Crystal, Symmetry, Theory, Result
monoclinic Nb2La5O12, "C2/m, No. 12", DFT (r2SCAN), Bader volume averaged over La sites 19.0 Å3; Bader volume averaged over Nb sites 9.7 Å3; Bader volume averaged over O sites 15.2 Å3
triclinic Nb10Ba9O30, "P-1, No. 2", DFT (r2SCAN), Bader volume averaged over Ba sites 21.1 Å3; Bader volume averaged over Nb sites 9.8 Å3; Bader volume averaged over O sites 12.9 Å3
cubic InAuPtLa, "F-43m, No. 216", DFT (r2SCAN), Bader volume averaged over La sites 19.5 Å3; Bader volume averaged over Pt sites 25.8 Å3; Bader volume averaged over Au sites 24.5 Å3; Bader volume averaged over In sites 19.8 Å3
Ti45Se16, C2/m, DFT (r2SCAN), Bader volume averaged over Ti sites 14.3 Å3; Bader volume averaged over Se sites 22.5 Å3
monoclinic TcPbTl2Br8, "P2/m, No. 10", r2SCAN+rVV10, Bader volume averaged over Tl sites 32.5 Å3; Bader volume averaged over Pb sites 26.3 Å3; Bader volume averaged over Tc sites 13.9 Å3; Bader volume averaged over Br sites 37.2 Å3
Ag4AuF, P4/mmm, DFT (r2SCAN), Bader volume averaged over Ag sites 16.4 Å3; Bader volume averaged over Au sites 19.0 Å3; Bader volume averaged over F sites 11.1 Å3
monoclinic Sn4La2Ca3, "P2_1/c, No. 14", DFT (r2SCAN), Bader volume averaged over Ca sites 15.5 Å3; Bader volume averaged over La sites 27.4 Å3; Bader volume averaged over Sn sites 45.2 Å3
monoclinic Au2Cs6ClF3, "C2/m, No. 12", r2SCAN+rVV10, Bader volume averaged over Cs sites 36.5 Å3; Bader volume averaged over Au sites 38.0 Å3; Bader volume averaged over Cl sites 37.8 Å3; Bader volume averaged over F sites 18.6 Å3
monoclinic Tl6Hg3Se2S, "C2/m, No. 12", r2SCAN+rVV10, Bader volume averaged over Hg sites 31.7 Å3; Bader volume averaged over Tl sites 28.2 Å3; Bader volume averaged over Se sites 32.3 Å3; Bader volume averaged over S sites 28.2 Å3
monoclinic GaSr2GeN, "P2_1/m, No. 11", DFT (r2SCAN), Bader volume averaged over Sr sites 19.8 Å3; Bader volume averaged over Ga sites 19.5 Å3; Bader volume averaged over Ge sites 37.9 Å3; Bader volume averaged over N sites 19.7 Å3
orthorhombic ZnAgRbSe2, "Cmme, No. 67", r2SCAN+rVV10, Bader volume averaged over Rb sites 29.2 Å3; Bader volume averaged over Ag sites 23.9 Å3; Bader volume averaged over Zn sites 13.9 Å3; Bader volume averaged over Se sites 33.9 Å3
Y3CoGa3Ge2, P-62m, DFT (r2SCAN), Bader volume averaged over Y sites 15.6 Å3; Bader volume averaged over Co sites 16.7 Å3; Bader volume averaged over Ga sites 18.6 Å3; Bader volume averaged over Ge sites 26.1 Å3
orthorhombic AgY4Te3, "Cmmm, No. 65", r2SCAN+rVV10, Bader volume averaged over Ag sites 37.0 Å3; Bader volume averaged over Y sites 17.2 Å3; Bader volume averaged over Te sites 40.4 Å3
tetragonal In2CuLiTe4, "I-4, No. 82", r2SCAN+rVV10, Bader volume averaged over Li sites 3.9 Å3; Bader volume averaged over Cu sites 17.3 Å3; Bader volume averaged over In sites 24.6 Å3; Bader volume averaged over Te sites 44.5 Å3
trigonal CuLuS2, "P3m1, No. 156", DFT (r2SCAN), Bader volume averaged over Lu sites 13.4 Å3; Bader volume averaged over Cu sites 13.6 Å3; Bader volume averaged over S sites 25.2 Å3
orthorhombic IrRuV6, "Amm2, No. 38", DFT (r2SCAN), Bader volume averaged over V sites 10.9 Å3; Bader volume averaged over Ru sites 18.9 Å3; Bader volume averaged over Ir sites 21.4 Å3
monoclinic Ni8Fe2Si, "C2/m, No. 12", DFT (r2SCAN), Bader volume averaged over Fe sites 10.2 Å3; Bader volume averaged over Ni sites 10.8 Å3; Bader volume averaged over Si sites 11.2 Å3
orthorhombic AlCo2Zr6, "Immm, No. 71", DFT (r2SCAN), Bader volume averaged over Zr sites 18.5 Å3; Bader volume averaged over Co sites 20.2 Å3; Bader volume averaged over Al sites 25.5 Å3
FeAm3O6, Cmc21, r2SCAN+U, Bader volume averaged over Fe sites 10.4 Å3; Bader volume averaged over Am sites 17.5 Å3; Bader volume averaged over O sites 13.6 Å3
trigonal PuCa2Cs3Cl9, "P-3m1, No. 164", r2SCAN+U, Bader volume averaged over Cs sites 41.3 Å3; Bader volume averaged over Ca sites 12.8 Å3; Bader volume averaged over Pu sites 23.3 Å3; Bader volume averaged over Cl sites 35.7 Å3
tetragonal Ta2EuO6, "P4/mmm, No. 123", DFT (r2SCAN), Bader volume averaged over Eu sites 16.1 Å3; Bader volume averaged over Ta sites 9.2 Å3; Bader volume averaged over O sites 14.2 Å3
monoclinic Ga2Sc4O, "P2_1/m, No. 11", DFT (r2SCAN), Bader volume averaged over Sc sites 13.1 Å3; Bader volume averaged over Ga sites 35.2 Å3; Bader volume averaged over O sites 12.4 Å3
orthorhombic Ni3La2, "Cmce, No. 64", DFT (r2SCAN), Bader volume averaged over La sites 22.1 Å3; Bader volume averaged over Ni sites 16.9 Å3
rhombohedral FrFeSe2O8, "R-3, No. 148", r2SCAN+U, Bader volume averaged over Fr sites 42.5 Å3; Bader volume averaged over Fe sites 7.5 Å3; Bader volume averaged over Se sites 8.4 Å3; Bader volume averaged over O sites 16.4 Å3
tetragonal ZnCuRhMn, "I-4m2, No. 119", DFT (r2SCAN), Bader volume averaged over Mn sites 10.9 Å3; Bader volume averaged over Rh sites 17.6 Å3; Bader volume averaged over Cu sites 12.4 Å3; Bader volume averaged over Zn sites 11.8 Å3
monoclinic Ga2RhZr2, "C2/m, No. 12", DFT (r2SCAN), Bader volume averaged over Zr sites 15.7 Å3; Bader volume averaged over Rh sites 21.0 Å3; Bader volume averaged over Ga sites 18.9 Å3
La2Ga3Al3, P-6m2, DFT (r2SCAN), Bader volume averaged over La sites 23.8 Å3; Bader volume averaged over Ga sites 23.5 Å3; Bader volume averaged over Al sites 19.0 Å3
rhombohedral SrRb3Cs3I8, "R-3m, No. 166", r2SCAN+rVV10, Bader volume averaged over Cs sites 41.4 Å3; Bader volume averaged over Rb sites 30.7 Å3; Bader volume averaged over Sr sites 20.8 Å3; Bader volume averaged over I sites 61.2 Å3
tetragonal Ga2NiCo, "P4/mmm, No. 123", DFT (r2SCAN), Bader volume averaged over Co sites 12.0 Å3; Bader volume averaged over Ni sites 12.1 Å3; Bader volume averaged over Ga sites 11.7 Å3
Nb2OTe4Cl10, P-1, r2SCAN+rVV10, Bader volume averaged over Nb sites 10.4 Å3; Bader volume averaged over O sites 13.9 Å3; Bader volume averaged over Te sites 34.4 Å3; Bader volume averaged over Cl sites 29.2 Å3
orthorhombic Ga5CoSc3, "Amm2, No. 38", DFT (r2SCAN), Bader volume averaged over Sc sites 11.7 Å3; Bader volume averaged over Co sites 15.5 Å3; Bader volume averaged over Ga sites 20.3 Å3
Nb6O13, C2/m, DFT (r2SCAN), Bader volume averaged over Nb sites 10.4 Å3; Bader volume averaged over O sites 14.7 Å3